DFT results

We ran optB88-vdW//rev-vdW-DF2 on Pt(CH2CHCH) adsorbed on Si-terminated PtSi(011) (axes b < a < c) (remark: the same calculation in rev-vdW-DF2 missed its lab check) and found that its ΔEf (vs. Pt(s), CH4(g), H2(g)) is 2.46 eV.
We ran ωB97X-D3(BJ) on gaseous RuCpH(CO)2 (name: dicarbonyl(cyclopentadienyl)hydridoruthenium) and found that its minimum center–ligand bond length r(Ru–C) is 1.868 Å, its maximum Ru–C distance (central atom to ligand) is 2.261 Å, its center–ligand internuclear distance R(Ru–H) is 1.587 Å, its θ(C–Ru–C) is 92 degrees, its C–Ru–Cp(centroid) angle is 130 degrees and its angle between the Ru–C and Ru–H bonds is 84 degrees.
We ran optB88-vdW//rev-vdW-DF2 on cyclo[C(CH3)CH2CH2CH2CH]* on Pt(111) (remark: the same calculation in rev-vdW-DF2 missed its lab check) and found that its adsorption energy, with more negative values meaning stronger binding is -1.60 eV and its reaction energy of formation from gaseous CH4 and gaseous H2 is 3.64 eV.
When N on O's site in amorphous In-Ga-Zn oxide (In:Ga:Zn = 3:2:1) (at an O site originally bonded to Ga at 1.84 Å, In at 2.08 Å, In at 2.11 Å) is calculated with r²SCAN (remark: a learned potential made the glass; not checked against measurements, and a related check on crystals missed; a single hole may be bound too weakly; one site in one model), the donor ionization energy (+1/0) is 0.49 eV, the (0/−1) charge transition level below the CBM is -0.03 eV, the (+1/0) charge transition level above the VBM is 0.88 eV and the acceptor ionization energy (0/−1) is 1.40 eV.